Calculated properties

CrZn (P4/nmm), on the lattice of CrAl | MACE-MPA-0 (machine-learned potential) | elastic constant C44: 64.33 GPa | Poisson's ratio (Hill average): 0.230 | longitudinal speed of sound in a polycrystal: 4.356 km/s | transverse speed of sound in a polycrystal: 2.579 km/s | elastic Debye temperature: 359.7 K
TiCo3B2 (P6/mmm) | PET-OMat-S (machine-learned potential) | elastic constant C44: 173.8 GPa | Poisson's ratio (Hill average): 0.264 | longitudinal speed of sound in a polycrystal: 7.924 km/s | transverse speed of sound in a polycrystal: 4.490 km/s | elastic Debye temperature: 695.3 K
CsAcS2 (#194) | SevenNet-l3i5 (machine-learned potential) | elastic constant C44: 14.48 GPa | Poisson's ratio (Hill average): 0.264 | longitudinal speed of sound in a polycrystal: 3.233 km/s | transverse speed of sound in a polycrystal: 1.830 km/s | elastic Debye temperature: 184.1 K
Sc2CoIn (#123) | MACE-MPA-0 (machine-learned potential) | elastic constant C44: 51.57 GPa | Poisson's ratio (Hill average): 0.308 | longitudinal speed of sound in a polycrystal: 4.818 km/s | transverse speed of sound in a polycrystal: 2.538 km/s | elastic Debye temperature: 317.1 K
Sc2InSbO6 (#146), on the lattice of Sc2BiSbO6 | SevenNet-0 (machine-learned potential) | elastic constant C44: 23.68 GPa | Poisson's ratio (Hill average): 0.196 | longitudinal speed of sound in a polycrystal: 4.200 km/s | transverse speed of sound in a polycrystal: 2.583 km/s | elastic Debye temperature: 346.5 K
Ru2RhNi2Ga5 (R-3m) | SevenNet-l3i5 (machine-learned potential) | elastic constant C44: 14.08 GPa | Poisson's ratio (Hill average): 0.441 | longitudinal speed of sound in a polycrystal: 4.594 km/s | transverse speed of sound in a polycrystal: 1.488 km/s | elastic Debye temperature: 212.4 K
Ga2CS (P-4m2) | PET-OMat-S (machine-learned potential) | elastic constant C44: 68.52 GPa | Poisson's ratio (Hill average): 0.234 | longitudinal speed of sound in a polycrystal: 6.234 km/s | transverse speed of sound in a polycrystal: 3.672 km/s | elastic Debye temperature: 478.6 K
VNi2Si3 (R3m) | PET-OMat-S (machine-learned potential) | elastic constant C44: 59.01 GPa | Poisson's ratio (Hill average): 0.314 | longitudinal speed of sound in a polycrystal: 6.696 km/s | transverse speed of sound in a polycrystal: 3.487 km/s | elastic Debye temperature: 488.3 K
LaCdSbS (R-3m) | MACE-MPA-0 (machine-learned potential) | elastic constant C44: 6.41 GPa | Poisson's ratio (Hill average): 0.402 | longitudinal speed of sound in a polycrystal: 3.219 km/s | transverse speed of sound in a polycrystal: 1.304 km/s | elastic Debye temperature: 143.1 K
HfPdAgAl (#216) | DFT (PBEsol) | elastic constant C44: 54.65 GPa | Poisson's ratio (Hill average): 0.416
KNaCu2C4 (#123) | SevenNet-0 (machine-learned potential) | elastic constant C44: 1.03 GPa | Poisson's ratio (Hill average): 0.294
GdHfN2 (R-3m) | PET-OMat-S (machine-learned potential) | elastic constant C44: 151.7 GPa | Poisson's ratio (Hill average): 0.208 | longitudinal speed of sound in a polycrystal: 5.727 km/s | transverse speed of sound in a polycrystal: 3.477 km/s | elastic Debye temperature: 484.0 K
Be2Mg5S4Se3 (#160) | PET-MAD-S 1.6+D3(BJ) (machine-learned potential) | elastic constant C44: 16.38 GPa | Poisson's ratio (Hill average): 0.338 | longitudinal speed of sound in a polycrystal: 5.609 km/s | transverse speed of sound in a polycrystal: 2.777 km/s | elastic Debye temperature: 334.7 K
WFeNi6 (#123) | PET-OMat-S (machine-learned potential) | elastic constant C44: 127.7 GPa | Poisson's ratio (Hill average): 0.313 | longitudinal speed of sound in a polycrystal: 5.574 km/s | transverse speed of sound in a polycrystal: 2.908 km/s | elastic Debye temperature: 428.7 K
VCrPt6 (#187) | DFT (PBEsol) | elastic constant C44: 64.03 GPa | Poisson's ratio (Hill average): 0.354 | longitudinal speed of sound in a polycrystal: 4.567 km/s | transverse speed of sound in a polycrystal: 2.170 km/s | elastic Debye temperature: 298.6 K
ScHf3Co8 (#160) | MACE-MPA-0 (machine-learned potential) | elastic constant C44: 49.58 GPa | Poisson's ratio (Hill average): 0.359 | longitudinal speed of sound in a polycrystal: 4.750 km/s | transverse speed of sound in a polycrystal: 2.228 km/s | elastic Debye temperature: 312.8 K
Ag5Au3 (P4/mmm) | EAM (force field) | elastic constant C44: 45.89 GPa | Poisson's ratio (Hill average): 0.381 | longitudinal speed of sound in a polycrystal: 3.367 km/s | transverse speed of sound in a polycrystal: 1.474 km/s | elastic Debye temperature: 192.7 K
MgSc2HfO6 (#148) | SevenNet-l3i5 (machine-learned potential) | elastic constant C44: 39.86 GPa | Poisson's ratio (Hill average): 0.265 | longitudinal speed of sound in a polycrystal: 6.283 km/s | transverse speed of sound in a polycrystal: 3.550 km/s | elastic Debye temperature: 508.7 K
La5Cu4Al (#123) | DFT (r2SCAN) | elastic constant C44: 23.62 GPa | Poisson's ratio (Hill average): 0.314 | longitudinal speed of sound in a polycrystal: 3.631 km/s | transverse speed of sound in a polycrystal: 1.889 km/s | elastic Debye temperature: 215.5 K
Hg2Mg3SSe4 (#160) | PET-MAD-S 1.6 (machine-learned potential) | elastic constant C44: 14.09 GPa | Poisson's ratio (Hill average): 0.355 | longitudinal speed of sound in a polycrystal: 3.688 km/s | transverse speed of sound in a polycrystal: 1.746 km/s | elastic Debye temperature: 195.0 K
Zr4TiC4 (#87) | PET-OMat-S (machine-learned potential) | elastic constant C44: 114.2 GPa | Poisson's ratio (Hill average): 0.205 | longitudinal speed of sound in a polycrystal: 7.466 km/s | transverse speed of sound in a polycrystal: 4.546 km/s | elastic Debye temperature: 621.1 K
MgRePd6 (#107) | PET-OMat-S (machine-learned potential) | elastic constant C44: 84.15 GPa | Poisson's ratio (Hill average): 0.315 | longitudinal speed of sound in a polycrystal: 4.622 km/s | transverse speed of sound in a polycrystal: 2.403 km/s | elastic Debye temperature: 322.3 K
Cs2NaMnH6 (#164) | MACE-MPA-0 (machine-learned potential) | elastic constant C44: 4.37 GPa | Poisson's ratio (Hill average): 0.315 | longitudinal speed of sound in a polycrystal: 3.339 km/s | transverse speed of sound in a polycrystal: 1.737 km/s | elastic Debye temperature: 217.6 K
Nb2Mn3Au (#194) | MACE-MPA-0 (machine-learned potential) | elastic constant C44: 43.85 GPa | Poisson's ratio (Hill average): 0.367 | longitudinal speed of sound in a polycrystal: 4.843 km/s | transverse speed of sound in a polycrystal: 2.218 km/s | elastic Debye temperature: 304.7 K
Be4CdTe5 (#156) | PET-MAD-S 1.6 (machine-learned potential) | elastic constant C44: 24.98 GPa | Poisson's ratio (Hill average): 0.252 | longitudinal speed of sound in a polycrystal: 4.125 km/s | transverse speed of sound in a polycrystal: 2.377 km/s | elastic Debye temperature: 268.9 K
Au2AgSb (P4/mmm) | BLYP | elastic constant C44: 2.52 GPa
K5PtCuO2 (#123), on the lattice of K5PtAuO2 | MACE-MPA-0 (machine-learned potential) | elastic constant C44: 8.14 GPa | Poisson's ratio (Hill average): 0.264 | longitudinal speed of sound in a polycrystal: 3.433 km/s | transverse speed of sound in a polycrystal: 1.945 km/s | elastic Debye temperature: 207.3 K
Hf2Sn (#194) | SevenNet-0 (machine-learned potential) | elastic constant C44: 15.00 GPa | Poisson's ratio (Hill average): 0.426 | longitudinal speed of sound in a polycrystal: 3.342 km/s | transverse speed of sound in a polycrystal: 1.199 km/s | elastic Debye temperature: 145.0 K
FeCo3Ni12 (#123) | MACE-MPA-0 (machine-learned potential) | elastic constant C44: 140.9 GPa | Poisson's ratio (Hill average): 0.289 | longitudinal speed of sound in a polycrystal: 6.389 km/s | transverse speed of sound in a polycrystal: 3.478 km/s | elastic Debye temperature: 519.1 K
Sr2ZrO2Se2 (I4/mmm) | SevenNet-0 (machine-learned potential) | elastic constant C44: 15.37 GPa | Poisson's ratio (Hill average): 0.288 | longitudinal speed of sound in a polycrystal: 4.601 km/s | transverse speed of sound in a polycrystal: 2.510 km/s | elastic Debye temperature: 302.5 K
V2IrCo (#166) | DFT (r2SCAN) (remark: not the ground state; doubtful) | elastic constant C44: 49.61 GPa | highest zone-centre vibration of the computed cell: 267.4 cm⁻¹ | Poisson's ratio (Hill average): 0.375 | longitudinal speed of sound in a polycrystal: 5.226 km/s | transverse speed of sound in a polycrystal: 2.338 km/s | elastic Debye temperature: 332.3 K
Ti3AuIn2 (#123), on the lattice of Sc3AuIn2 | DFT (r2SCAN) | elastic constant C44: 40.25 GPa | largest spin moment on one atom: 1.149 μB